Computed values

Q: What does r²SCAN+U give for NbFeNiO<sub>4</sub>F<sub>2</sub> (Pm)?
A: The net spin moment is 0.00 μB per atom.

Q: What does r²SCAN+rVV10 give for Rh<sub>2</sub>NiSb<sub>3</sub> (Pnma)?
A: The mean atomic volume is 18.3 Å³ per atom.

Q: What does r2SCAN give for ZrO2 (Cmcm)?
A: The formation enthalpy is -3.41 eV per atom.
Experiment gives ZrO2 (monoclinic, P21/c) a formation enthalpy of -1100.6 kJ/mol (298 K).

Task: estimate the r²SCAN+DMFT at 600 K result for AgCaO<sub>2</sub> (C2/m) (double counting: following, bands: r2scan, kelvin: 600).
Answer: proportion of states on the magnetic ions at that gap's poorer edge 34 %

Q: What does r2SCAN give for MnPd (P21/c)?
A: The largest atom-resolved magnetic moment is 4.09 μ_B, the magnetisation μ<sub>0M</sub> is 0.00 T, the abs(P(E<sub>F</sub>)) is 0.00 % and the energy of the lowest non-ferromagnetic order relative to the ferromagnetic state is -124 meV per magnetic atom.
When MnPd (CuAuI type, P4/mmm) is measured, the ordered moment is 4.4 μB (for Mn, 298 K, neutron diffraction).

Task: estimate the r²SCAN+rVV10 result for AgRu<sub>2</sub>P<sub>3</sub> (Pm) (remark: the magnetic order is undecided).
Answer: largest atom-resolved magnetic moment 0.22 μ_B, magnetisation μ<sub>0M</sub> 0.00 T, abs(P(E<sub>F</sub>)) 1 % and energy of the lowest non-ferromagnetic order relative to the ferromagnetic state 0.0 meV per magnetic atom

Task: estimate the r²SCAN+rVV10 result for Sn<sub>2</sub>Zn<sub>2</sub>As<sub>3</sub>P (P-3m1).
Answer: formation enthalpy -0.03 eV per atom

Task: estimate the r2SCAN result for V<sub>3</sub>Nb<sub>8</sub>N<sub>12</sub> (P-31m).
Answer: calculated VBM–CBM gap 0.00 eV